We ran r2SCAN ΔSCF on r2SCAN+rVV10 geometries on a surface Cu atom (bonded to 9 Cu, and to 2 C of the adsorbate; 0.1 Å above the adsorbate-free surface's top heavy atom; one of 2 alike) beside intact adsorbed CpH on bare Cu(111) slab (coverage 1.14 per nm²) (remark: its lab check passed, but had no case like this) and found that its Cu 2p3/2 binding energy (referenced to the Fermi level, calibrated to one measured line) is 932.89 eV, its Cu 2p3/2 binding energy shift relative to the substrate peak is 0.08 eV, its Cu 2p3/2 BE shift from the substrate line (initial-state part only) is 0.14 eV and its screening component of the substrate-referenced copper 2p3/2 binding-energy shift is -0.06 eV.